Computed values

r²SCAN run on Pt4Ge (Cmmm), (010) facet finished: surface energy per unit area = 1.40 J m⁻²
r²SCAN run on Ta10C9 (C2/m) finished: bulk modulus = 302 GPa